A neutral Al-site vacancy in LaPtAl3 (I4mm, No. 107) was studied in r2SCAN with the RPA's correction, where its energy of a vacancy of Al with the RPA's correction equals 2.41 eV.